indium aluminum chromium fluoride (InAlCrF6) in C2, no. 5 by HSE06 => high-frequency dielectric constant 2.36, refractive index (RI) 1.54, n_max − n_min 0.012, sub-gap reflectivity R 0.045, electronic polarizability volume 10.8 Å³ per formula unit